Calculated properties

NiRhGaAl intermetallic in Pmmm, No. 47 | r²SCAN | ε1 at 633 nm: -0.47 | absorptive part ε2 of the complex permittivity for 633 nm light: 12
Ba2Pt3InGa4 intermetallic in P-4m2, No. 115 | r²SCAN | ε1 at 633 nm: -5.7 | absorptive part ε2 of the complex permittivity for 633 nm light: 16
tantalum copper germanide (Ta5Cu4Ge4) in I4/m, No. 87 | r²SCAN | ε1 at 633 nm: 3.5 | absorptive part ε2 of the complex permittivity for 633 nm light: 21
Pt9InSn2 in P4/mmm | r²SCAN | ε1 at 633 nm: 6.8 | absorptive part ε2 of the complex permittivity for 633 nm light: 46